Calculated properties

Formula & Symmetry & System & Theory & Remark & Result \\
\hline
bare NiSi(010), in the setting Pnma, whose b is the shortest axis & - & O atom (in C2H3O; bonded to C, and to Si of the surface) of reacted acetic acid (split into C2H3O (on Ni and Si) and OH (on Si)), coverage 0.89 per nm² & r2SCAN on r2SCAN+rVV10 geometries & the thin slab distorts; the surface is metastable, as it has a lower form; other products may be lower & ground-state QTAIM charge of O -1.38 e; QTAIM charge of O in the presence of the core hole, including the hole's charge -0.85 e; adsorbate's uptake of Bader electrons in response to core ionisation (overstates the charge transfer) 0.68 \\
benzene adsorbed on 4H-SiC(0001), with one OH on each top Si atom & - & coverage 1.02 per nm², intact & ωB97M-V//r2SCAN+rVV10 & not checked against measurements; an idealized termination & ΔE$_{ads}$ (negative means binding) -0.49 eV \\
gas-phase dissociation InMe(NHMe)⁺ → In(NHMe)⁺ + CH3 & - & - & ωB97M-V//ωB97X-D3(BJ) & not checked against measurements & reaction energy for dissociation at 0 K 1.97 eV \\
clean Cu(111) surface & - & reaction Ru(EtCp)2 → C14H17Ru* + H* (by C-H scission; Ru(EtCp)2 = bis(ethylcyclopentadienyl)ruthenium) at a full inhibitor layer of hexafluoroacetylacetone (enol) (bound by Hhfac → C5HO2F6* + ½ H2; 2.7 per nm²), less one molecule per cell,, 1.48 nm² cell & rev-vdW-DF2//r2SCAN+rVV10 & not checked against measurements; an unconfirmed saddle; the inhibitors move aside, over an unknown barrier & E$_{TS}$ − E(separated reactants) 0.73 eV; activation barrier relative to the adsorbed state 1.83 eV; transition-state energy difference between the inhibited and uninhibited surfaces (inhibited − uninhibited, each at its best site) 0.39 eV \\
gaseous NbI3 & - & name: niobium triiodide & ωB97X-D3(BJ) & - & distance from the Nb centre to the nearest ligand I atom 2.587 Å; largest Nb–I separation between centre and ligand 2.602 Å; narrowest I–Nb–I angle 113 °; largest I–Nb–I bond angle 124 ° \\
alpha-Al$_2$O$_3$ & R$\bar{3}$c & vacancy–Zn defect pair (V$_{\mathrm{O}}$–Zn$_{\mathrm{Al}}$), charge +1, atom: Al with 5 O at 1.79 to 1.94 Å, 2.1 Å from the defect & r2SCAN ΔSCF & such values missed their lab check, which had only other elements & change in aluminum 2p binding energy from its perfect-crystal value 0.73 eV; initial-state contribution to the Al 2p core-level shift relative to the perfect crystal 0.75 eV; core-hole screening component of the aluminum 2p XPS chemical shift vs. the defect-free crystal -0.02 eV \\
monoclinic Ga$_2$O$_3$ & - & migration of the P interstitial, path: the lowest for long-range travel along one line, charge +3 & HSE06 hybrid DFT & not checked against measurements & diffusion barrier 2.20 eV; pressure derivative of the migration barrier, dE_m/dP -8.7 Å³; strain derivative of the migration barrier for biaxial strain in the (001) plane (tensile positive) 237 meV/%; strain sensitivity of the diffusion (migration) barrier, ∂E$_m$/∂ε, uniaxial stress along [100], tension positive 30 meV/% \\
an isolated pair of neutral Mo and Ba atoms & - & lowest electronic state found, head-on collision, by centre-of-mass energy & scalar-relativistic PBE0 & not checked against measurements & apsis of the collision at 1 eV 2.141 Å; apsis of the collision at 3 eV 1.948 Å; apsis of the collision at 10 eV 1.740 Å; apsis of the collision at 30 eV 1.514 Å; apsis of the collision at 100 eV 1.237 Å; apsis of the collision at 300 eV 0.975 Å \\
isolated slab with 6 metal-atom layers built from bulk P42/nmc HfO$_2$ in the (001) orientation & - & indexed on a 3.6 × 3.6 × 5.2 Å cell, with 1 H2O taken up on each face per 25 Å² cell & r2SCAN+rVV10 & not checked against measurements; the film left that phase as it relaxed, and what it became depends on the search & d_1,2 (cation layers numbered from the surface, mean of both surfaces) 2.607 Å; d_2,3 (cation layers numbered from the surface, mean of both surfaces) 2.616 Å; d_3,4 (cation layers numbered from the surface, mean of both surfaces) 2.613 Å \\
rutile GeO2 & P42/mnm & Y on Ge's site, in its lowest form at each charge & DD-r2SCAN & not checked against measurements & algebraically smallest eigenvalue of P$_{ij}$, the elastic dipole tensor, in the -1 charge state with E$_F$ at the valence-band edge (positive if the crystal expands) 17.5 eV; P$_2$ (principal elastic dipole components ordered P$_1$ ≤ P$_2$ ≤ P$_3$, positive = expansive), q = -1, E$_F$ = E$_{VBM}$ 34.9 eV; largest principal elastic dipole component, q = -1, Fermi level referenced to and set at the VBM (positive sign for lattice dilation) 36.9 eV \\
elementary step BHCl* + * → BCl* + H* on Ni(111) & - & - & rev-vdW-DF2 & - & boron-hydrogen distance in the activated complex (bond being broken) 1.75 Å; TS imaginary mode frequency with a frozen slab (absolute value) 507 cm-1; net QTAIM charge on the adsorbate in the transition state -0.04 e \\
SiO$_2$ in non-crystalline form & - & reaction Si-O + CH3OH → Si-OCH3 + H-O of one molecule with one Si-O bond, at one 1.62 Å bond picked for a low product, with the attacked Si bonded to 4 O, and the leaving O to 2 Si at an angle of 143° to the bond & r2SCAN+rVV10 & not checked against measurements; a learned potential made the glass & ΔE(free molecule + empty glass → pre-reaction complex) -0.47 eV \\
dissociative attachment process e + TeO$_2$F → O⁻ + TeOF in the gas phase & - & - & B2GP-PLYP-D3(BJ)//ωB97X-D3(BJ) & not checked against measurements & E$_{th}$ (thermochemical, 0 K) 1.01 eV \\
a-GaZnO (Ga:Zn = 5:1) & - & Ga atom (bonded to 5 O at 1.87 to 1.94 Å), defect-free, quenched sample 1 & r2SCAN with semicore states & such values missed their lab check; a learned potential made the glass & ⁷¹Ga NMR quadrupolar coupling parameter C_Q 13.4 MHz \\
[Co(C$_3$H$_2$O$_4$)(OH)(H$_2$O)$_3$]⁻ dissolved in water & - & octahedral, quartet, ligand bound by 2 carboxyl O; ligand, in any protonation state: malonate & B3LYP-D4/C-PCM with no outer waters & - & max. harmonic vib. freq. 3833 cm-1 \\
an adlayer of SiH3 on Si/Ti-terminated C54-TiSi2(131) (axes a < b < c) & - & 1.11 nm² cell & r2SCAN+rVV10//rev-vdW-DF2 & not checked against measurements & average formation energy per adsorbate with respect to SiH$_4$ and H$_2$ gases, 6.3 adsorbates/nm² -0.86 eV; average formation energy per adsorbate with respect to SiH$_4$ and H$_2$ gases, 8.1 adsorbates/nm² -0.48 eV \\